DFT results

Formula; Space group; Case; Theory; Remark; Result
substitutional Cl at the Nb site 1.2 Å below the Si-terminated NbSi₂(101̄2) surface; -; off-site relaxation of Cl; rev-vdW-DF2; "a host atom moved far off its site; metastable, as the impurity lies lower away from the site"; "Cl height above the topmost atoms of the clean surface 0.41 Å; off-centre displacement of the chlorine atom 2.07 Å; shortest Cl–Si distance 2.38 Å; shortest Cl–Nb distance 2.77 Å; Bader effective charge of Cl -0.65 e; Δr_max (host atoms) 1.24 Å"
gas-phase reaction Mo(PhEt)(CO)3 → Mo(CO)3 + PhEt; -; PhEt: ethylbenzene; r²SCAN-D4//PBE0-D3(BJ); not checked against measurements; enthalpy of bond dissociation at 298 K 253.2 kJ mol⁻¹
F–Si(100)(2×1) with one Si–F bond per dimer atom; -; "surface F atom (bonded to Si of the adsorbate; 0.5 Å above the adsorbate-free surface's top heavy atom) beside reacted SiHMe3 (split into C3H9FSi (with F from the slab, with no bond to the surface) and H (on Si)), coverage 0.85 × 10¹⁴ cm⁻²"; r²SCAN on r²SCAN+rVV10 geometries; other products may be lower; "Bader effective charge of fluorine in the ground state -0.88 e; F Bader charge (core-hole state, incl. hole charge) -0.07 e"
Al₃Sc; Pm3̄m; Cr substituting for Sc at the (111) coherent twin boundary; PBEsol on r²SCAN geometries; "not checked against measurements; the reference site may not be converged"; "segregation energy at the site closest to the fault plane (negative = bound) -0.018 eV; ΔE_seg (most favorable site near the fault, negative = segregation favored) -0.085 eV"
amorphous In2O3; -; "In atom (neighbours O at 2.14, 2.15, 2.17, 2.20 and 2.20 Å; nearest metal In at 3.12 Å; 2.14 Å from the defect) at an O vacancy (charge +2; the missing O was bonded to 3 In; nearest metals In at 2.1 Å, In at 2.5 Å, In at 3.3 Å, In at 3.4 Å and In at 3.5 Å)"; LAK on r²SCAN geometries; "such values missed their lab check, which had only other elements; a learned potential made the glass; includes a lasting rearrangement of the glass; the sign means little, as η is near 1"; "¹¹⁵In C_Q 185 MHz; EFG tensor asymmetry 0.96"
gas-phase reaction WOF4 → WOF3 + F; -; -; RPBE//PBE0-D3(BJ); -; ΔH_298K of reaction 526.5 kJ mol⁻¹
Ru(CH2C(CH)CH2)(CO)3 adsorbed on Ru(0001) precovered with 12.6 O per nm²; -; 1.59 nm² cell; optB88-vdW//rev-vdW-DF2; "the same calculation in rev-vdW-DF2 missed its lab check on clean surfaces; a ligand is bound by another atom than usual"; ΔΔE_ads vs. clean surface (positive = weaker binding) 3.95 eV
bare W(110) surface; -; "reaction AlMe2(OiPr) → AlC4H10O* + CH3* (AlMe2(OiPr) = isopropoxodimethylaluminium) at a full inhibitor layer of aniline (bound by aniline → C6H6N* + ½ H2; 2.0 per nm²), 1.48 nm² periodic slab, gas held at 10 Pa"; transition-state theory on optB88-vdW//r²SCAN+rVV10; "not checked against measurements; a higher saddle may lie on the way; with estimated vibrations"; "kB T² d ln k/dT for the reaction from the adsorbed state at 250 °C 0.20 eV; log10 k_fwd (k_fwd in s⁻¹, adsorbed reactant) at 250 °C 11.1; log10 of the rate constant of the reverse reaction in s⁻¹ at 250 °C 10.4; log10 of the forward rate per site in s⁻¹ at 250 °C, ignoring the reverse reaction 4.3"
β-Si₃N₄(0001) with 6.0 NH₂/nm² and 6.0 NH/nm²; -; "band of the Si-N stretch of NH2 bonded to Si (mixed with the motion of the slab's own bonds; bend of NH bonded to two Si; one mode per cell) at the reacting site after the step N-HfCl3* + NH3 → N-HfCl2(NH2)* + HCl (earlier: HfCl4 binds at N-H and loses Cl as HCl), 1.5 nm² surface cell"; rev-vdW-DF2; the product may have lower forms; average length of the stretching bonds 1.751 Å
N on O's site in a stack of amorphous HfO2 and amorphous SiO2 between TiN(001) electrodes with 1.7 more O per nm²; -; 2.0 Å from the electrode's outer plane at interface 1 (with the amorphous HfO2), at a site bonded to 2 Hf + 1 Ti, 8.6×10¹³ per cm²; HSE06; one site in one model; "ΔN_Bader of the electrode due to the defect (positive for electrons gained) -0.35; Bader charge on N -1.62 e"
a shorted capacitor of tetragonal (P4mm) BaTiO3 (001) between Au(001) electrodes; -; 16 cation planes thick, ending in TiO2 below and BaO above, fcc Au strained to fit the film, abrupt single-domain model, polarized toward the top interface; TASK on r²SCAN+rVV10 geometries; "the same calculation in HSE06 missed its lab check; sensitive to the k-mesh; a band edge is near the Fermi level in r2SCAN+rVV10, so carriers may spill into the film"; "EC − EF at the interface that the polarisation points away from 0.34 eV; conduction-band offset from the electrode Fermi level (P toward the interface) 0.48 eV; Schottky barrier for holes ΦBp (P away from the contact) 2.29 eV; hole Schottky barrier height with polarization pointing toward the interface 2.14 eV"
bare W(110) versus amorphous SiO2 with 4.1 OH per nm²; -; "initial uptake of (cyclopentadienyl)tris(dimethylamido)hafnium after the inhibitor trimethoxy(propyl)silane (100 Pa; a layer with a one-molecule gap in each cell wherever it stays), precursor at 10 Pa"; transition-state theory on rev-vdW-DF2//r²SCAN+rVV10 (no better than guessing on published processes); "this method missed its lab check on sticking probabilities; first steps on ideal surfaces, not a film's selectivity; one patch of a glass that a learned potential made; the slab has a lower form; this approach missed its lab check on selectivity"; log10 of the relative uptake rate on W(110) versus SiO₂ at 150 °C 0.0
N(Si)2(Ga) dangling-bond defect near the interfaces of Si₃N₄ with the polar faces of GaN; -; 1.1 Å into the amorphous Si3N4 from interface 1, the Ga face, (0001), of GaN against Si3N4, total charge 0, reaction: N• + H2 → N-H + H; HISS; "one path at one site in one model; the released atom ends up bonded, not free; an end point may not be fully relaxed; the path dips below its end; the products have a lower arrangement; not checked against measurements"; ΔE = E_final − E_initial -1.06 eV
adsorbed atomic I on the Si termination of C54-TiSi₂(111) with Si preadsorbed at 15.4 atoms nm⁻²; -; supercell area of 1.36 nm²; RPBE//rev-vdW-DF2; "the same calculation in rev-vdW-DF2 missed its lab check on clean surfaces; the surface itself rearranges; the layer rearranges into a lower form than its reference; the layer is metastable"; "E_ads (negative if bound) -2.40 eV; ΔΔE_ads vs. clean surface (positive = weaker binding) -0.43 eV"
Si–O cleavage reaction Si(CH₃)(OH)₂–OSiH₃ + HF + H₃PO₄ in water (cluster model of low-k OSG); -; microsolvated by 3 additional H2O, c(preassociated etchant) = 1 mol/L, associative path; B3LYP-D4/C-PCM; this method missed its lab check; G(top) − G(bottom) at 25 °C for the two points that set the ωB97M-V barrier 65.1 kJ mol⁻¹
step in which adsorbed TaF₅ and adsorbed AlH₃ react to give adsorbed AlH₃F and adsorbed TaF₄ on Al-terminated Al₃Ta(110); -; -; rev-vdW-DF2; this method puts whole depositions too far uphill; ΔE of reaction with adsorbates at infinite separation -0.15 eV
diffusion of Au along the Σ9 (221)[11̄0] symmetric tilt grain boundary of fcc Cu; -; -; PBEsol; the same calculation in r2SCAN missed its lab check; E_segr vs the solute in its ground-state site in bulk Cu (<0 = bound) -0.22 eV
rutile MgF₂; -; point defect O_F; r2SCAN; -; "shortest O–Mg bond length, q = +1 2.08 Å; displacement of O from the lattice site in charge state +1 0.45 Å"
the gas-phase reaction CH2NH → CH2N + H; -; -; a collision-limit estimate on ωB97M-V//PBE0-D3(BJ) with Lindemann falloff; not checked against measurements; upper-limit log10 k (k in s⁻¹) at 300 °C with 100 Pa of N₂ as bath gas -20.4
reaction Ru(CH3C(O)CC(CH3)O)* → Ru* + CH3C(O)CC(CH3)O* on Ru/Si-terminated CsCl-type RuSi(110); -; -; r²SCAN+rVV10//rev-vdW-DF2; "the same calculation in rev-vdW-DF2 missed its lab check; the saddle has no imaginary mode on a rigid slab"; activation energy from the adsorbed reactant 0.70 eV
distorted, bare (100) slab of cubic TaN; -; "surface Ta atom (bonded to 5 N, and to C of the adsorbate; 0.6 Å below the adsorbate-free surface's top heavy atom; one of 2 alike) beside intact adsorbed hexafluoroacetylacetone (enol), coverage 0.65 × 10¹⁴ cm⁻²"; r²SCAN+rVV10; "the thin slab distorts; the surface is metastable, as it has a lower form"; "smallest bonded Ta–N distance 2.21 Å; maximum bond distance r_max(Ta–N) 2.31 Å; Ta–C(ads) bond length 2.34 Å"
reaction InCl₃(CO)(g) → InCl₂(CO)(g) + Cl(g); -; -; ωB97M-V//ωB97X-D3(BJ); not checked against measurements; bond cleavage energy at 0 K 3.85 eV
gaseous MoO(OMe)⁻; -; triplet, anion of: methoxooxomolybdenum; ωB97X-D3(BJ); -; "zero-point energy 1.183 eV; lowest harmonic vibrational frequency 59 cm-1; highest harmonic frequency 3033 cm-1"
elementary step Rh(C₂H₄)* + * → Rh* + C₂H₄* on Rh(111); -; -; optB88-vdW//rev-vdW-DF2; this method puts whole depositions too far uphill; ΔE of reaction with adsorbates at infinite separation 0.35 eV